Calculated properties

| Formula | Functional | Remark | Result |
|---|---|---|---|
| crystalline Ta3NbN4 on amorphous HfO2 | r2SCAN | a learned potential made the glass | work function of the separated electrode 5.065 eV; work of adhesion W_ad for rigid separation 1.042 J m⁻² |
| interface between ZrC and 6H-SiC(0001) | r2SCAN with HSE06 band edges | this method failed its lab check | n-SBH 1.75 eV; p-SBH 1.16 eV |
| cubic RuAl(100) contact to orthorhombic AlGaN2(010) [wurtzite (10-10)] | r2SCAN+rVV10 with HSE06 band edges | this method failed a lab check: a barrier's change between two metals on one substrate | n-SBH 2.24 eV; p-SBH 2.15 eV |
| film of cubic BeTe(100) on trigonal La2O2Se(01-11) | r2SCAN+rVV10 with HSE06 band edges | - | valence-band offset (BeTe minus La2O2Se) 1.43 eV; conduction-band offset (BeTe minus La2O2Se) 0.56 eV |